DFT results

## AlH2(acac)* → AlH(acac)* + H* on the Mo(110) surface, acac: acetylacetonate
r²SCAN+rVV10//rev-vdW-DF2 results
remark: the same calculation in rev-vdW-DF2 missed its lab check
intrinsic activation energy of the surface step, from the adsorbed reactant: 0.07 eV
E_a,app (from the gas-phase reactant): -3.86 eV

## clean Cu2O(111) slab, surface Cu atom (bonded to 2 O; 0.7 Å below the adsorbate-free surface's top heavy atom) beside reacted GaMe3 (split into C2H6Ga (on O) and CH3O (with O from the slab, with no bond to the surface)), surface coverage 0.81 nm⁻²
HSE06 ΔSCF on r²SCAN+rVV10 geometries results
remark: its lab check passed, but had no case like this; another termination may be more stable; the surface is metastable, as it has a lower form; includes a rearrangement of the slab; other products may be lower; less sure for a transition metal in a compound
E_B(Cu 2p3/2) − E_B(substrate Cu 2p3/2): 0.23 eV

## polar orthorhombic (Pca21) ZrO2 with Ca on 6.25% of the cation sites and W on 6.25% of the cation sites, stress-free, one quasi-random Zr28Ca2W2O64 cell, uniform polarization reversal through the tetragonal structure
LDA results
remark: not checked against measurements
energy barrier for polarization reversal: 24.2 meV per formula unit
energy of the switched state relative to the initial state, with the dopant sites unchanged: -7.9 meV per formula unit
spontaneous polarisation along c, taken as half the switched charge: 55.6 μC cm⁻²

## cubic diamond (C), Al_C–H_i pair, net magnetization 0 μB (q = 0), 1 μB (q = -1)
HISS results
remark: the pair isn't bound at some charges; other motions may carry the capture; one vibration describes it poorly; the carrier changes its orbital on the way; from an extrapolated curve; such barriers missed their lab check, and real ones can be far lower
Marcus barrier for valence-band hole capture by the -1 charge state: 0.43 eV